Calculated properties

D019 Co3Mo, biaxially strained by -0.5% in the (0001) plane
functional: DFT-LDA
computed band-gap energy: 0.00 eV

BaNdPt4 [F-43m]
functional: MACE-MPA-0 (machine-learned potential)
mean atomic volume: 20.8 Å3/atom